{"formula": "ordered Sn0.75Ge0.25", "sg": "C2/m", "xc": "LDA", "energy of formation [eV per atom]": 0.1}
{"formula": "AlO2SSb", "sg": "P4mm", "xc": "HISS", "calculated smallest direct gap [eV]": 3.805, "hole mass (harmonic mean over directions) [m_e]": 0.455}
{"formula": "Hf3PtZn2", "sg": "P-3m1", "xc": "GGA-PBEsol", "remark": "without LO-TO splitting", "top optical phonon [cm⁻¹]": 198}
{"formula": "Al2LaMg", "sg": "P4/mmm", "xc": "LDA", "calculated band gap [eV]": 0.0}